We ran rev-vdW-DF2 on the reaction Ru(C2H5)Cp(CO)2* → Ru(cyclo[CCHCHCHCH])(C2H5)(CO)2* + H* on Ru(0001) precovered with 7.5 CO per nm² (1.59 nm² cell) and found that its carbon-hydrogen distance in the activated complex (bond being broken) is 1.52 Å, its ν_imag of the transition state (magnitude, slab frozen) is 909 1/cm, its q_ads(TS), net Bader charge is -0.69 e and its ZPE difference between transition state and initial state is -0.14 eV.
We ran rev-vdW-DF2 on the H-transfer step from adsorbed HCOO to the Pt(111) surface, HCOO* → CO2* + H* and found that its carbon-hydrogen distance in the activated complex (bond being broken) is 1.23 Å, its ν_imag of the transition state (magnitude, slab frozen) is 167 1/cm, its q_ads(TS), net Bader charge is -0.43 e and its ZPE difference between transition state and initial state is -0.13 eV.
When the reaction MoO2(acac)2* → MoO2(CH3C(O)CHC(CH2)O)(acac)* + H* on Mo(321) precovered with 5.4 CO per nm² (1.67 nm² cell, acac: acetylacetonate) is calculated with rev-vdW-DF2 (remark: the surface itself rearranges; the layer rearranges into a higher form than its reference, and a lower one may exist), the carbon-hydrogen distance in the activated complex (bond being broken) is 1.62 Å, the ν_imag of the transition state (magnitude, slab frozen) is 804 1/cm, the q_ads(TS), net Bader charge is -2.01 e and the ZPE difference between transition state and initial state is -0.04 eV.
When surface decomposition of CH3C(CH2)N* to CH2C(CH2)N* + H* on the Al termination of NiAl(100) is calculated with rev-vdW-DF2, the carbon-hydrogen distance in the activated complex (bond being broken) is 1.81 Å, the ν_imag of the transition state (magnitude, slab frozen) is 523 1/cm, the q_ads(TS), net Bader charge is -2.42 e and the ZPE difference between transition state and initial state is -0.17 eV.
We ran rev-vdW-DF2 on the H-transfer step from adsorbed CH2CCH2O to the Co(0001) surface, CH2CCH2O* → CHCCH2O* + H* and found that its carbon-hydrogen distance in the activated complex (bond being broken) is 1.36 Å, its ν_imag of the transition state (magnitude, slab frozen) is 533 1/cm, its q_ads(TS), net Bader charge is -1.22 e and its ZPE difference between transition state and initial state is -0.13 eV.
We ran rev-vdW-DF2 on the reaction Rh(EtCp)(cod)* + O* → Rh(cyclo[C(CHCH3)CHCHCHCH])(cod)* + OH* on Rh(211) precovered with 7.9 O per nm² (1.78 nm² cell, cod: 1,5-cyclooctadiene) (remark: the layer rearranges into a higher form than its reference, and a lower one may exist) and found that its carbon-hydrogen distance in the activated complex (bond being broken) is 1.31 Å, its forming H-O bond distance at the TS is 1.29 Å, its ν_imag of the transition state (magnitude, slab frozen) is 1134 1/cm, its q_ads(TS), net Bader charge is 0.07 e and its ZPE difference between transition state and initial state is -0.15 eV.
When the reaction CH3N* → CH2N* + H* on Si/Ti-terminated Ti5Si3(0001) is calculated with rev-vdW-DF2 (remark: the program warned about an electronic state), the carbon-hydrogen distance in the activated complex (bond being broken) is 1.69 Å, the ν_imag of the transition state (magnitude, slab frozen) is 822 1/cm and the ZPE difference between transition state and initial state is -0.14 eV.
We ran rev-vdW-DF2 on the surface reaction CH3CHCH2N(CH3)CH3_ads → CH3CHCHN(CH3)CH3_ads + H_ads on NiSi(010) terminated by both Ni and Si atoms (axis convention b < a < c) (remark: a much lower path may exist) and found that its carbon-hydrogen distance in the activated complex (bond being broken) is 1.66 Å, its ν_imag of the transition state (magnitude, slab frozen) is 198 1/cm, its q_ads(TS), net Bader charge is -0.62 e and its ZPE difference between transition state and initial state is -0.17 eV.
When the reaction Sc(Me-amd)Cp2* → Sc(CH3NC(CH3)NCH2)Cp2* + H* on Al/Sc-terminated Al3Sc(111) precovered with 3.4 C2H5 per nm² (2.03 nm² cell, Me-amd: N,N'-dimethylacetamidinate) is calculated with rev-vdW-DF2, the carbon-hydrogen distance in the activated complex (bond being broken) is 1.95 Å, the ν_imag of the transition state (magnitude, slab frozen) is 265 1/cm, the q_ads(TS), net Bader charge is -0.63 e and the ZPE difference between transition state and initial state is -0.20 eV.
We ran rev-vdW-DF2 on surface decomposition of CHNH2* to CNH2* + H* on the Al termination of Ni2Al3(10-11) and found that its carbon-hydrogen distance in the activated complex (bond being broken) is 1.63 Å, its ν_imag of the transition state (magnitude, slab frozen) is 1144 1/cm, its q_ads(TS), net Bader charge is -2.21 e and its ZPE difference between transition state and initial state is -0.18 eV.
We ran rev-vdW-DF2 on the reaction cyclo[CH(O)CH2CH2CHCHCH2CH2CH]* + O* → cyclo[CCH(O)CH2CH2CHCHCH2CH2]* + OH* on Ir(100) and found that its carbon-hydrogen distance in the activated complex (bond being broken) is 1.38 Å, its forming H-O bond distance at the TS is 1.28 Å, its ν_imag of the transition state (magnitude, slab frozen) is 1617 1/cm, its q_ads(TS), net Bader charge is -1.12 e and its ZPE difference between transition state and initial state is -0.10 eV.
We ran rev-vdW-DF2 on the reaction cyclo[CH2CH2CH2CHCH]* → cyclo[CH2CH2CHCHCH]* + H* on Si-terminated ZrSi2(021) (axes c < a < b) and found that its carbon-hydrogen distance in the activated complex (bond being broken) is 1.53 Å, its ν_imag of the transition state (magnitude, slab frozen) is 786 1/cm, its q_ads(TS), net Bader charge is -1.00 e and its ZPE difference between transition state and initial state is -0.16 eV.